First-principles data

[DFT (r2SCAN)] Au atom inserted into amorphous Al2O3, charge +2, mean over cells' lowest sites (remark: a learned potential made the glass): Bader charge of Au = 0.80 e, net spin moment = 1 μB